Simulation summary

LAK on r2SCAN geometries predicts that a Ga atom (bonded to 4 O; 2.54 Å from the defect) at an O vacancy holding one H (charge +1; as H on metal; the missing O was bonded to 1 In and 3 Zn; nearest metals Zn at 1.9 Å, Zn at 2.3 Å, In at 2.6 Å, Zn at 2.9 Å and Ga at 3.2 Å) in amorphous InGaZnO4 quenched at 270 K/ps (remark: such values missed their lab check; a learned potential made the glass; includes a lasting rearrangement of the glass; the sign means little, as η is near 1) has a C_Q(⁷¹Ga) of -18.0 MHz.